Calculated properties

Compound  System  Method  Remark  Result
surface step BH2OC(CH3)(CHC(CH3)(O))* → BHOC(CH3)(CHC(CH3)(O))* + H* on the Ni(111) surface  -  r²SCAN+rVV10//rev-vdW-DF2  not checked against measurements  ΔE_r (each adsorbed species calculated separately) -0.29 eV
RuHCl3(ads) → RuCl3(ads) + H(ads) on Al-terminated RuAl(100)  -  optB88-vdW//rev-vdW-DF2  this method puts whole depositions too far uphill; a bond is so stretched that an adsorbate may be little more than its pieces  ΔE_r (each adsorbed species calculated separately) 0.71 eV
reaction of adsorbed cyclo[C(CHCH)CHCHCHCHCH] with adsorbed O to adsorbed cyclo[C(CHC)CHCHCHCHCH] and OH on Mo(111)  -  optB88-vdW//rev-vdW-DF2  not checked against measurements  ΔE_r (each adsorbed species calculated separately) 0.01 eV
α-cristobalite SiO2(101) with 4.9 Q3 silanols (single Si-OH) per nm²  reaction O-SiH2I* + OH → O-SiH2(OH)* + I (ligand's substitution by a radical; following O-H* + SiH2I2 → O-SiH2I* + HI; the grafted Si is bonded to one O of the surface), 1.63 nm² surface cell  HSE06-D3(BJ)//r²SCAN+rVV10 with a ωB97M-V cluster correction  not checked against measurements  energy of the separated products relative to the separated reactants -2.21 eV; energy of reaction from isolated reactants to adsorbed products, before any product desorbs -2.45 eV; energy needed to release the adsorbed product into the gas phase 0.24 eV
the reaction CNH* → CN* + H* on N-terminated ε-TaN(10-11)  -  rev-vdW-DF2  not checked against measurements  ΔE_r (each adsorbed species calculated separately) -0.71 eV
SiF3N(CH3)2(ads) → N(CH3)2(ads) + SiF3(ads) on C54-phase TiSi2(111) with Si termination  -  r²SCAN+rVV10//rev-vdW-DF2  not checked against measurements  ΔE_r (each adsorbed species calculated separately) -0.26 eV
H–Si(110) (every top-layer Si singly H-terminated)  reaction Si-H* + Si2H6 → Si-SiH3* + SiH4, 1.25 nm² supercell  rev-vdW-DF2//r²SCAN+rVV10  not checked against measurements  reaction energy from the separated reactants to the adsorbed products -0.39 eV; reaction energy between isolated reactants and isolated products -0.22 eV; energy cost of desorbing the volatile by-product 0.17 eV
amorphous Al2O3 film surface with an areal OH density of 7.2/nm²  reaction [C5H9O2]* + MoO2Cl2 → Cl* + [C5H9O2]MoO2Cl* at a full inhibitor layer of pivalic acid (bound by tBuCOOH + OH* → C5H9O2* + H2O; 3.6 per nm²), 1.11 nm² supercell  rev-vdW-DF2//r²SCAN+rVV10  not checked against measurements; one patch of a glass that a learned potential made; the slab has a lower form  reaction energy from the separated reactants to the adsorbed products 0.90 eV